Computed values

At the DFT (r2SCAN) level, SbB3O6 (space group No. 5) shows a shear modulus G of 40.1 GPa, an elastic modulus (E) of 98.2 GPa, a negative ratio of transverse to axial strain of 0.22, a ρ_calc of 3.76 g/cc, a bulk modulus (K) of 40.7 GPa and a universal anisotropy of 7.4.

At the DFT (r2SCAN) level, Zr3Cu2 (space group P4/mmm) shows a mean atoms-in-molecules (AIM) charge on Zr of 0.84 e and a mean atoms-in-molecules (AIM) charge on Cu of -1.27 e.

At the r²SCAN+U+rVV10 level, dichromium pentoxide (space group No. 59) shows an electron occupation of the 3d subshell per chromium atom of 3.9, an occupied Cr 3d band center relative to the valence band maximum of -4.06 eV, an electron occupation of the 2p subshell per oxygen atom of 4.6 and an occupied O 2p band center relative to the valence band maximum of -3.55 eV.

At the DFT (r2SCAN) level, Sr2AgAl4Si3 (space group No. 115) shows a g(E_F) of 0.31 per eV per atom.

According to DFT (r2SCAN), TlAg3S2 (space group No. 60) has an avg. Bader vol. (Tl) of 27.9 Å³, an avg. Bader vol. (Ag) of 19.2 Å³ and an avg. Bader vol. (S) of 22.3 Å³.

At the DFT (r2SCAN) level, Ca2GeS3 (space group No. 71) shows a computed minimum direct band gap of 1.92 eV.

According to DFT (r2SCAN), Ba2InGe2 (space group No. 127) has a hyperbolic bandwidth of 0.00 eV and a mean interband ε″ (800–2500 nm) of 27.

According to DFT (r2SCAN), Sr2MgZn3 (space group Fmmm) has an electron occupation of the 3d subshell per zinc atom of 10 and an occupied Zn 3d band center relative to the Fermi level of -7.29 eV.

At the hybrid DFT (HSE06) level, C11H17CoNO7S2 (space group No. 15) shows a computed E_g of 3.5 eV.

According to DFT (r2SCAN), Sr2PdAu3As4 (space group No. 115) has a ρ_calc of 8.99 g/cc.

According to r²SCAN+U+rVV10, MnICl (space group No. 11) has an electron band mass of 1.90 m0.

According to r²SCAN+rVV10, Rb4As2Se5 (space group No. 8) has an electron band mass of 0.99 m0.

At the DFT (r2SCAN) level, Ca5Ga5Sn (space group P-6m2) shows a mean atoms-in-molecules (AIM) charge on Ca of 1.30 e, a mean atoms-in-molecules (AIM) charge on Ga of -0.82 e and a mean atoms-in-molecules (AIM) charge on Sn of -2.40 e.

According to DFT (r2SCAN), Ti5Ge2As2 (space group Cmce) has an average volume per atom of 16 Å³ per atom.

According to r²SCAN shifted to the HSE06 gap, BiPaO4 (space group I41/amd) has a refractive index perpendicular to the c axis at 589 nm of 2.51 and a refractive index for 589 nm light polarised parallel to the c-axis of 2.48.

According to DFT (r2SCAN), LaMgPd4 (space group No. 216) has an Im ε_inter at ħω = 0.5 eV of 49, an Im ε_inter at ħω = 0.75 eV of 39, an Im ε_inter at ħω = 1 eV of 36, an Im ε_inter at ħω = 1.25 eV of 38, an Im ε_inter at ħω = 1.5 eV of 26 and an Im ε_inter at ħω = 2 eV of 22.

According to DFT (r2SCAN), BaCa4Pd2 (space group No. 46) has a mean atoms-in-molecules (AIM) charge on Ba of 0.85 e, a mean atoms-in-molecules (AIM) charge on Ca of 0.96 e and a mean atoms-in-molecules (AIM) charge on Pd of -2.35 e.

At the DFT (r2SCAN) level, CsNa(NO3)2 (space group C2/c) shows a [101] hole mass of 16 m0.

According to r²SCAN+rVV10, CdSb4Se7 (space group No. 164) has an average volume per atom of 26 Å³ per atom.

According to r²SCAN+rVV10, Cs2UNp2Te6 (space group C2/m) has a formation energy from the elements of -1.3 eV atom⁻¹.

According to DFT (r2SCAN), MoMnRhSi (space group F-43m) has a free-carrier plasma energy without interband screening of 2.57 eV, a lowest plasmon energy of 19.42 eV, a solar absorptance of an opaque sample of 46 %, a daylight transmittance of a 10 nm film of 14 % and a mean interband ε″ (800–2500 nm) of 16.

At the r²SCAN+rVV10 level, Rb2PaBr2Cl4 (space group No. 139) shows a J_s of 0.040 T.

According to hybrid DFT (HSE06), Y2SbAs (space group No. 166) has a computed E_g of 0.0 eV.

According to DFT (r2SCAN), Hf2ZrTiN (space group No. 123) has a mean atoms-in-molecules (AIM) charge on Hf of 0.58 e, a mean atoms-in-molecules (AIM) charge on Zr of 0.12 e, a mean atoms-in-molecules (AIM) charge on Ti of 0.77 e and a mean atoms-in-molecules (AIM) charge on N of -2.05 e.